HISS+SOC gives GaNiSb [R-3m] a density of states within about 0.2 eV of the Fermi level of 0.304 states/eV per atom. HSE03 predicts that NbZr [P4/nmm] has a density of states within about 0.2 eV of the Fermi level of 1.197 states/eV per atom and a mean Fermi velocity of 4.079 10⁵ m/s. DFT-PBEsol gives Ni5Hf [Cmmm] a density of states within about 0.2 eV of the Fermi level of 1.029 states/eV per atom. DFT-PBEsol predicts that In2ZrHf3C2 [P3m1] has a density of states within about 0.2 eV of the Fermi level of 0.260 states/eV per atom, a shear modulus (Hill average) of 96.75 GPa, a Young's modulus (Hill average) of 234.9 GPa, an elastic constant C11 of 284.7 GPa, an elastic constant C12 of 71.31 GPa and an elastic constant C13 of 67.56 GPa. mBEEF gives MnP-type platinum monosilicide (+1% uniaxial strain along [001]) a density of states within about 0.2 eV of the Fermi level of 0.225 states/eV per atom, an energy relative to the unstrained cell of 1.057 meV/atom and a uniaxial stress, positive in tension of 2.218 GPa. DFT-PBEsol predicts that In2TaTi3 [P4/mmm] has a density of states within about 0.2 eV of the Fermi level of 0.713 states/eV per atom, a shear modulus (Hill average) of 54.52 GPa, a Young's modulus (Hill average) of 141.9 GPa, an elastic constant C11 of 161.3 GPa, an elastic constant C12 of 113.2 GPa and an elastic constant C13 of 94.82 GPa. r²SCAN+SOC gives CuTiMg2 [I4/mmm] a density of states within about 0.2 eV of the Fermi level of 0.558 states/eV per atom. WC predicts that InZn3 [I4/mmm] has a density of states within about 0.2 eV of the Fermi level of 0.303 states/eV per atom. DFT (LDA) predicts that TaZr2N3 [Immm] has a density of states within about 0.2 eV of the Fermi level of 0.354 states/eV per atom. optB86b-vdW gives V3NbTa [Cm] (at 12 GPa) a density of states within about 0.2 eV of the Fermi level of 1.454 states/eV per atom. DFT-HSE06 gives PtSb2 [Fm-3m] a density of states within about 0.2 eV of the Fermi level of 0.282 states/eV per atom. DFT-HSE06 predicts that TiTaC [P31m] has a density of states within about 0.2 eV of the Fermi level of 0.431 states/eV per atom. SG4 predicts that PtRuMoTa [Ama2] has a density of states within about 0.2 eV of the Fermi level of 0.912 states/eV per atom. AM05 predicts that ZnRh2Zr [Fm-3m] has a density of states within about 0.2 eV of the Fermi level of 0.227 states/eV per atom and a mean Fermi velocity of 4.736 10⁵ m/s. LAK predicts that V2Mo [Fd-3m] has a density of states within about 0.2 eV of the Fermi level of 0.521 states/eV per atom. DFT-r2SCAN gives TiW2Si2C5 [P3m1] a density of states within about 0.2 eV of the Fermi level of 0.449 states/eV per atom.